Calculated properties

HSE06 gives Ga substituting for Cd in CdZn7O8 (P3m1) (1 in 4) a calculated HOMO-LUMO gap of 0.000 eV.
r2SCAN+rVV10 gives neutral Cd on the Sn site (site 2 of 2) in PbCdSn₂Se₄ (P2/m) (32-atom supercell) a calculated HOMO-LUMO gap of 0.000 eV.
vdW-DF3-opt1 predicts that Pt substituting for Cu in chalcopyrite CuInS₂ (I-42d) (x_Pt = 25%) has a calculated HOMO-LUMO gap of 0.000 eV.
PBEsol gives Cd substituting for Hg in AgHg₂TlS₄ (I-42m) (site fraction 1/8) a calculated HOMO-LUMO gap of 0.000 eV.
r2SCAN+D3(BJ) gives Sr substituting for K (next to 3 Bi and 6 K) in RbK₂Bi (P-6m2) (site fraction 1/12) (remark: doubtful: the moment doesn't fit the electron count, so bands are partly filled on this k-mesh) a calculated HOMO-LUMO gap of 0.000 eV.
HSE06 predicts that W₂Mo₂S₃Te₅ (P3m1) has a calculated HOMO-LUMO gap of 0.022 eV.
vdW-DF2 predicts that Hg₃Zn₄Te₇ (Cm) has a calculated HOMO-LUMO gap of 0.000 eV.
DD-RSH-CAM gives Cl substituting for O in Ca₃BSbO₃ (P6₃/mmc) (site fraction 1/18) a calculated HOMO-LUMO gap of 0.000 eV.
HSE06 gives a neutral vacant Si site (next to 2 Ge and 2 Si) in SnGe₂Si₅ (Pmm2) (32-atom supercell) a calculated HOMO-LUMO gap of 0.000 eV.
DD-RSH-CAM gives a neutral vacant Rb site in Rb₂CaMgSb₂ (P-4m2) (24-atom supercell) a calculated HOMO-LUMO gap of 0.000 eV.
PBE0 predicts that Fe substituting for Cu in RaCuB₂O₅ (C2) (site fraction 1/6) has a calculated HOMO-LUMO gap of 2.719 eV, a total spin moment per cell of 9 μB and a maximum atom-resolved spin moment of 3.483 μB.
HSE06 predicts that a neutral vacant P site (site 1 of 4) in In₆NP₄As (P3m1) (36-atom supercell) has a calculated HOMO-LUMO gap of 0.000 eV.
EV93 predicts that In substituting for Pb in PbClBr (Pnma) (site fraction 1/8) has a calculated HOMO-LUMO gap of 0.570 eV.
N12-SX gives neutral N on the As site (site 1 of 2) in InGa₂N₂As (P3m1) (48-atom supercell) a calculated HOMO-LUMO gap of 0.000 eV.
HSE06 predicts that an atomically thin sheet of V₂Se₃ (remark: doubtful: the k-points may have missed a band edge, or a crossing of bands) has a calculated HOMO-LUMO gap of 0.070 eV.
r2SCAN gives P substituting for S in CsAuS (Cmcm) (site fraction 1/8) a calculated HOMO-LUMO gap of 0.764 eV.